First-principles data

Formula  System  Functional  Remark  Thermochemical threshold energy at 0 K [eV]
the gas-phase dissociative electron attachment e⁻ + P(SH)2 → P(SH)⁻ + SH  -  B2GP-PLYP-D3(BJ)//ωB97X-D3(BJ)  not checked against measurements  1.44
electron-induced cleavage of a free InF(OH)2 molecule into neutral InF(OH), the OH⁺ fragment ion and 2 outgoing electrons  -  r2SCAN-D4//ωB97X-D3(BJ)  not checked against measurements  16.29
dissociative electron attachment to gas-phase TiF2(NH2) yielding TiF(NH2)⁻ + F  -  B2GP-PLYP-D3(BJ)//ωB97X-D3(BJ)  not checked against measurements; spin-contaminated  5.93
gas-phase dissociative ionization e⁻ + TiF4(PMe3) → TiF3(PMe3) + F⁺ + 2 e⁻  -  ωB97M-V//ωB97X-D3(BJ)  not checked against measurements  22.61
Mo(OH)⁺ formation from gas-phase MoO(OH) (e⁻ + MoO(OH) → Mo(OH)⁺ + O + 2e⁻)  -  PBE0-D3(BJ)//ωB97X-D3(BJ)  not checked against measurements  13.97
gas-phase dissociative ionization e⁻ + Sn(O)Me → SnMe + O⁺ + 2 e⁻  -  r2SCAN-D4//ωB97X-D3(BJ)  not checked against measurements  17.63
gas-phase electron-impact dissociative ionization CuH2 + e⁻ → H⁺ + CuH + 2e⁻  -  PBE0-D3(BJ)//ωB97X-D3(BJ)  not checked against measurements  14.96
gas-phase dissociative ionization e⁻ + W(vinyl)F5 → W(vinyl)F4 + F⁺ + 2 e⁻  -  B2GP-PLYP-D3(BJ)//ωB97X-D3(BJ)  not checked against measurements  21.54
gas-phase ion-pair formation e⁻ + SnMe(OMe) → Sn(OMe)⁺ + CH3⁻ + e⁻  -  PBE0-D3(BJ)//ωB97X-D3(BJ)  not checked against measurements  8.95
dissociative electron attachment to gas-phase NH2Cl yielding NH2⁻ + Cl  -  PBE0-D3(BJ)//ωB97X-D3(BJ)  not checked against measurements  2.02
gas-phase dissociative ionization e⁻ + NEt2 → NEt + C2H5⁺ + 2 e⁻  parent molecule: diethylaminyl radical  r2SCAN-D4//ωB97X-D3(BJ)  not checked against measurements  11.21
formation of rearranged SnO(OH)⁺ from SnO(OH)2 by electron impact in the gas phase (other products: OH + 2e⁻)  -  CCSD(T)//ωB97X-D3(BJ)  not checked against measurements  11.92